DFT results

PBEsol on rescaled r2SCAN geometries gives interstitial B in VC (Fm-3m) (most stable site, B next to 4 C and 4 V, B taken from B2H6 with release of H2) (remark: not checked against measurements; run without spin, though r2SCAN would give the crystal moments) a solution energy E_sol excluding zero-point energy of 1.64 eV and an energy of solution corrected for zero-point vibrations using r2SCAN frequencies of 1.34 eV.
LAK on r2SCAN geometries predicts that an O atom (bonded to 2 Ga and 1 Zn; 3.43 Å from the defect) at an O vacancy (charge +2; the missing O was bonded to 1 In, 1 Ga and 2 Zn; nearest metals Ga at 1.9 Å, Zn at 2.3 Å, Zn at 2.3 Å, In at 2.8 Å and Zn at 3.4 Å) in amorphous InGaZnO_x (In/Ga/Zn molar ratio 1/3/2) (remark: such values missed their lab check; a learned potential made the glass) has a ¹⁷O quadrupole coupling constant (C_Q) of 3.78 MHz.